Q: What does GGA-PBEsol give for cubic Ba-Ca-Zn-In compound BaCaZnIn (F$\bar{4}$3m)?
A: The elastic stiffness coefficient c$_{44}$ is 23.23 GPa, the Hill-averaged Poisson ratio is 0.272, the longitudinal wave velocity of the polycrystalline aggregate is 3.281 km/s, the v$_t$ (polycrystal) is 1.836 km/s and the Debye temperature from elastic constants is 195.3 K.

Q: What does optB86b-vdW give for a lead-on-indium substitution in hexagonal Ni-In-Sn compound Ni$_3$InSn$_2$ (P6/mmm) (sublattice concentration 1/6)?
A: The near-Fermi-level density of states (DOS, window half-width ≈ 0.4 eV) is 0.469 states/eV per atom.

Task: estimate the LDA result for a selenium-on-antimony substitution in orthorhombic Ga$_4$InAs$_4$Sb (Imm2) (sublattice concentration 1/5).
Answer: theoretical energy of the lowest unoccupied state relative to the highest occupied state 0.000 eV

Q: What does SevenNet-0 (machine-learned potential) give for Zr substituting for Nb in Mg4NbRh5 (P4/mmm) (1 in 4)?
A: The substitutional energy is -0.5 eV.

Task: estimate the PET-OMAD-S (machine-learned potential) result for the (101) surface of Y3Rh2Sn (P4/mmm) (9.7 Å film).
Answer: γ$_{surf}$ 1.3 J/m2

Task: estimate the r²SCAN+D3(BJ) result for a gallium-on-germanium substitution (6-fold site) in monoclinic SrGe$_2$O$_5$ (C2/c) (sublattice concentration 1/8).
Answer: theoretical widest gap in the density of states around E$_F$ 3.197 eV and theoretical energy of the lowest unoccupied state relative to the highest occupied state 0.000 eV

Q: What does GGA-PBEsol give for the (100) facet of tetragonal CuSr$_2$O$_2$ClBr (I4mm) (t$_{film}$ = 5.9 Å)?
A: The theoretical E$_g$ is 0.0 eV.

Task: estimate the PET-MAD-S 1.6 (machine-learned potential) result for tetragonal Sr-Pd-Ag-Ga compound Sr$_2$PdAg$_3$Ga$_4$ (P$\bar{4}$m2).
Answer: cell volume per atom 21 Å³/atom

Q: What does LAK give for monoclinic MgCdZnO$_3$ (magnesium cadmium zinc oxide) (P2/m) (remark: doubtful: it includes the strain energy of another functional's geometry)?
A: The enthalpy of formation is -1.9 eV atom⁻¹.

Q: What does PBEsol+D3(BJ) give for monoclinic AuAsO$_4$ (C2/c)?
A: The average electron effective mass is 1.95 m_0.

Task: estimate the HSE06 result for orthorhombic In$_3$Ga$_2$Al$_3$N$_8$ (indium gallium aluminum nitride) (Cmm2).
Answer: theoretical widest gap in the density of states around E$_F$ 2.262 eV and theoretical energy of the lowest unoccupied state relative to the highest occupied state 2.262 eV

Q: What does r²SCAN give for tetragonal RhCoYB$_2$C (I$\bar{4}$m2) (remark: doubtful: the average over energy may be far from the value at the Fermi level itself, and can even change the other way)?
A: The near-Fermi-level density of states (DOS, window half-width ≈ 0.4 eV) is 0.635 states/eV per atom.

Task: estimate the GGA-PBEsol result for a gallium-on-hafnium substitution in rock-salt HfC (Fm$\bar{3}$m) (sublattice concentration 1/16).
Answer: near-Fermi-level density of states (DOS, window half-width ≈ 0.4 eV) 0.212 states/eV per atom

Task: estimate the SG4 result for Ba2HfZrSn4O14 (C2).
Answer: directionally averaged hole effective mass (harmonic mean) 2.476 m_0 and ΔH$_{mix}$ relative to BaZrSn$_2$O$_7$ (C2) and BaHfSn$_2$O$_7$ (C2) 0.114 meV atom⁻¹

Task: estimate the LDA result for cubic Ba$_3$ScO (barium scandium oxide) (Pm$\bar{3}$m).
Answer: cell volume per atom 32 Å³/atom

Q: What does GGA-PBEsol give for the (001) facet of monoclinic Ti-Pd compound Ti$_2$Pd$_5$ (C2/c) (t$_{film}$ = 10.6 Å)?
A: The γ$_{surf}$ is 2.0 J/m2.

Task: estimate the GGA-PBEsol result for a niobium-on-silicon substitution in beta-cristobalite SiO$_2$ (I$\bar{4}$2d) (sublattice concentration 1/16) (remark: doubtful: two programs disagree under PBEsol).
Answer: maximum spin magnetic moment on a single atom 0.509 Bohr magnetons

Task: estimate the r²SCAN result for the (11$\bar{2}$0) facet of hexagonal ZrNbAlC (zirconium niobium aluminum carbide) (P$\bar{6}$m2) (t$_{film}$ = 7.9 Å).
Answer: mean NN distance 2.300 Å, separation of the film's two opposite outermost atomic planes 6.662 Å and min. internuclear distance 2.057 Å

Q: What does vdW-DF give for orthorhombic Hf-Ni-Zn compound Hf$_3$Ni$_2$Zn$_9$ (Immm)?
A: The near-Fermi-level density of states (DOS, window half-width ≈ 0.4 eV) is 0.483 states/eV per atom.

Q: What does r²SCAN give for trigonal In-Cu-Au-Sn compound In$_2$CuAu$_3$Sn$_3$ (P3m1)?
A: The enthalpy of formation is -0.1 eV atom⁻¹.

Q: What does GGA-PBEsol give for the (010) facet of orthorhombic IrPTe (Pca2$_1$) (t$_{film}$ = 18.2 Å)?
A: The conduction band minimum below the vacuum level is 4.4 eV.

Q: What does r²SCAN give for a selenium-on-sulfur substitution in monoclinic HgAg$_2$GeSTe$_3$ (Cm) (sublattice concentration 1/4)?
A: The lattice parameter a is 8.917 Å, the unit-cell edge length b is 8.834 Å, the unit-cell parameter c is 7.489 Å, the average nearest-neighbor distance at the 3-coordinate dopant site is 2.531 Å and the ΔV/V (per-atom volumes) is 0.726 %.

Q: What does r²SCAN give for monoclinic Sc-Al compound Sc$_5$Al$_3$ (C2/m)?
A: The lattice parameter a is 6.130 Å, the unit-cell edge length b is 6.130 Å and the unit-cell parameter c is 9.297 Å.

Q: What does HSE06+D3(BJ) give for monoclinic Ta$_4$Se$_3$S$_5$ (Cm)?
A: The near-Fermi-level density of states (DOS, window half-width ≈ 0.4 eV) is 0.364 states/eV per atom and the ΔH$_{mix}$ relative to TaS$_2$ (R$\bar{3}$m) and TaSe$_2$ (R$\bar{3}$m) is 1.515 meV atom⁻¹.

Q: What does r²SCAN give for a gallium-on-germanium substitution in tetragonal GeS$_2$ (I$\bar{4}$2d) (sublattice concentration 1/16)?
A: The lattice parameter a is 5.633 Å, the unit-cell parameter c is 9.110 Å, the average nearest-neighbor distance at the 4-coordinate dopant site is 2.277 Å and the ΔV/V (per-atom volumes) is -0.605 %.

Task: estimate the vdW-DF-C09 result for In substituting for Nb in Ba2LaNbO6 (C2/m) (1 in 4).
Answer: net μ$_{spin}$ per cell 1.992 Bohr magnetons and maximum spin magnetic moment on a single atom 0.197 Bohr magnetons

Q: What does GGA-PBEsol give for an iodine-on-tellurium substitution in rhombohedral Sn$_2$AsTe (R$\bar{3}$m) (sublattice concentration 1/7)?
A: The substitutional energy is -0.3 eV.

Q: What does GGA-PBEsol give for YbVO4 (I41/amd) (remark: 4f moments left out)?
A: The maximum spin magnetic moment on a single atom is 0.000 Bohr magnetons.

Task: estimate the HSE12 result for TiSiO4 (P-421m).
Answer: theoretical E$_g$ 3.9 eV

Task: estimate the GGA-PBEsol result for a manganese-on-copper substitution (site 1 of 3) in tetragonal Sc-Cu-Ga-Al compound Sc$_2$Cu$_4$Ga$_3$Al (P$\bar{4}$m2) (sublattice concentration 1/16).
Answer: substitutional energy 0.6 eV

Task: estimate the SG4 result for hexagonal Sr-Pt-Zn compound Sr$_2$Pt$_3$Zn$_6$ (P$\bar{6}$2m).
Answer: near-Fermi-level density of states (DOS, window half-width ≈ 0.4 eV) 0.382 states/eV per atom

Q: What does GGA-PBEsol give for a neutral zirconium vacancy in rhombohedral PbRu$_2$ZrO$_6$ (lead ruthenium zirconium oxide) (R3) (40 atoms per supercell, pure elements as reference) (remark: doubtful)?
A: The E$_f$ is 6.0 eV.